Relaxed structures from a DFT study of the aqueous cleavage of the In-Sb bond of InCl2(H2O)-SbH2 (a cluster model of InSb) by HBr; 3 further explicit waters, its parts already together

They can include metastable forms and fragments. Learned potentials proposed many of the starting structures.

An intermediate (1 Br, 2 Cl, 11 H, 1 In, 4 O and 1 Sb atoms, singlet), relaxed in B3LYP-D4 in a continuum of water:
20
pbc="F F F"
O -2.053 0.864 -0.504
In -0.594 -0.802 -0.893
Cl -0.802 -0.53 -3.341
Cl -2.338 -2.51 -0.505
Sb 1.79 -2.476 -0.875
Br 1.779 1.684 2.168
O 0.884 0.975 -0.897
O -1.304 2.651 1.3
O -0.34 -0.684 1.415
H -1.76 1.536 0.185
H -1.276 3.544 0.921
H 2.474 -2.825 0.629
H 3.149 -1.896 -1.692
H 1.691 -4.031 -1.526
H 0.493 1.79 -1.258
H 1.226 1.224 -0.001
H -0.385 2.474 1.602
H -2.929 0.554 -0.223
H 0.326 -0.014 1.714
H -0.032 -1.53 1.781
